First-principles data

formula, space group, system, method, remark, result
Sr2ReRhO6, R-3, -, optB88-vdW, -, density of states within about 0.2 eV of the Fermi level 0.563 states/eV per atom; spin polarisation near the Fermi level 54.14 %; largest spin moment on one atom 0.903 μB
SrPbBi2, P4/mmm, -, HSE06 hybrid DFT, -, lowest optical phonon at the zone centre (negative if imaginary) 26.12 cm⁻¹
MgCdZn2O4, R3m, -, DFT-LDA, -, formation energy -1.9 eV/atom
Ir2CoNiAl4, P4/mmm, -, OFR2, -, formation energy -0.8 eV/atom
MoMnGaC, P-3m1, -, r2SCAN meta-GGA, -, formation energy -0.2 eV/atom
ScBiS3, R3c, +1% biaxial strain in the (0001) plane, PET-OMAD-S (machine-learned potential), -, "energy relative to the unstrained cell 1.347 meV/atom; mean in-plane stress, positive in tension 0.928 GPa"
UCdO4, R-3m, -, DD-RSH-CAM, -, calculated band gap 4.5 eV
SrCa4Ag5, P4/mmm, +1% biaxial strain in the (001) plane, r2SCAN meta-GGA, -, lattice constant a 3.789 Å; lattice constant c 18.33 Å; density 4.967 g/cm³; mean distance to the nearest neighbour 3.217 Å; shortest distance from Sr to its first shell of neighbours 3.404 Å; longest distance from Sr to its first shell of neighbours 3.792 Å
Mn2Rh5Cu, I4/mmm, at 8 GPa, DFT (PBEsol), not the ground state, volume 13 Å³/atom
LaIrSbO6, P-31c, -, MACE-MPA-0 (machine-learned potential), -, volume 14 Å³/atom
LaOs2Ga2C, P4/mmm, -, PET-OMAD-S (machine-learned potential), -, lowest optical phonon at the zone centre (negative if imaginary) -76.57 cm⁻¹
Hf5Mo2, I4/mmm, -, SevenNet-l3i5 (machine-learned potential), without LO-TO splitting, highest zone-center phonon frequency 197 cm-1